Experiment gives Ir (fcc, Fm-3m) a shear modulus of 210 GPa and a Young's modulus of 528 GPa (293 K).
Q: What does DFT-PBEsol give for hcp iridium (space group P63/mmc)?
A: The density of states within about 0.2 eV of the Fermi level is 1.151 states/eV per atom, the shear modulus (Hill average) is 161.7 GPa, the Young's modulus (Hill average) is 425.5 GPa, the elastic constant C11 is 663.0 GPa, the elastic constant C12 is 225.6 GPa and the elastic constant C13 is 254.3 GPa.

Task: estimate the r²SCANh result for monoclinic GaCuBr4 (space group C2).
Answer: calculated band gap 3.1 eV

Q: What does DFT (LDA) give for tetragonal Ag2RbCsS2 (space group P4mm) (remark: doubtful)?
A: The hole mass (harmonic mean over directions) is 0.845 m_e.

Q: What does DFT-PBEsol give for tetragonal Cr2AgScO8 (space group I-4m2)?
A: The calculated smallest direct gap is 0.633 eV.

Q: What does PBEsol+D3(BJ) give for monoclinic Ga2In2Te3Se3 (space group Cm) (remark: doubtful: the gap is so narrow that the bands may be inverted)?
A: The hole mass (harmonic mean over directions) is 0.430 m_e.

Task: estimate the DFT (LDA) result for monoclinic Bi3Sn4Mg2As (space group Cm) (remark: doubtful: it includes the strain energy of another functional's geometry).
Answer: formation energy -0.1 eV per atom

Q: What does DFT-r2SCAN give for monoclinic Zn3CdSe2Te2 (space group Cm)?
A: The volume is 27 Å³ per atom.

Task: estimate the DFT-PBEsol result for rhombohedral NiNa2O2 (space group R-3m).
Answer: formation energy -0.9 eV per atom